{"compound": "rhombohedral elemental sulfur", "system": "P = 4 GPa", "method": "rev-vdW-DF2", "calculated direct band gap [eV]": 1.618}